Computed values

Compound & Space group & Method & Remark & ΔE_mix vs. Amm2 Pt3Au2Ag and Amm2 Pd3Au2Ag [meV atom⁻¹] \\
\hline
Pd2PtAu2Ag & Amm2 & WC & doubtful: it includes the strain energy of another functional's geometry & -0.436 \\